Calculated properties

Rh grown on Rh(211) by thermal MeCpRh(CHD)/NH3 ALD, doses: 10 Pa for 2 s then 100 Pa for 10 s, with 5 s purges, chd: 1,3-cyclohexadiene by a mean-field microkinetic model on optB88-vdW//rev-vdW-DF2 (worse than guessing on published processes) (remark: this model missed its lab check; every site acts as a step edge in the model; the precursor already loosens a ligand as it lands; the model has no sink for the precursor's carbon, so any that stays limits growth; self-limited growth, with solid C favoured; growth that counts as self-limited may still rise with the dose) → net Rh GPC at 300 °C 14 atoms/nm²